{"formula": "NbP", "sg": "I41md", "case": "free-standing 0.67 nm thick (100) film, 4 atomic layers, with 2.6 N atoms/nm² adsorbed in an ordered layer on the top face", "xc": "r2SCAN", "remark": "magnetic here, unlike the bulk, perhaps spuriously", "adsorption height of N relative to the highest film atom [Å]": 0.94, "shortest N(ads)–Nb interatomic distance [Å]": 1.91}